First-principles data

The O-P pair (interstitial O and P on Cu's site) in Cu (Fm-3m) (108-site supercell, 1.64 Å apart, sharing no host neighbours, O beside 4 Cu) was studied in r²SCAN, where its P off-site displacement equals 0.65 Å.